Hf2CoCaN4 [Cmcm] was studied in r2SCAN, where its formation energy equals -1.41 eV/atom.

Within r²SCAN+rVV10, KRbSe3 [Cmc21] is found to have a formation energy of -0.96 eV/atom.

Li2TlCO7P [P21/m] was studied in r2SCAN, where its formation energy equals -1.86 eV/atom.

Within r2SCAN, CuIr3La4 [Pmm2] is found to have a formation energy of -0.65 eV/atom.

Within r²SCAN+rVV10, Ta4NbSe10 [R3m] is found to have a formation energy of -0.95 eV/atom.

Within r2SCAN, CuPdHf4 [Cmmm] is found to have a formation energy of -0.33 eV/atom.

Sn3PtBa2 [Fmmm] was studied in r2SCAN, where its formation energy equals -0.80 eV/atom.

Within r2SCAN, Rh2Ni2TiHf2As4 [Pm] is found to have a formation energy of -0.83 eV/atom.

Within r²SCAN+rVV10, C18H15ClO4 [P21] is found to have a formation energy of -0.21 eV/atom.

Co2Y [P6/mmm] was studied in r2SCAN, where its formation energy equals -0.11 eV/atom.

Within r2SCAN, Cr2MnCoSe6 [R3] is found to have a formation energy of -0.64 eV/atom.

C6H7N3O2 [P21/c] was studied in r²SCAN+rVV10, where its formation energy equals -0.16 eV/atom.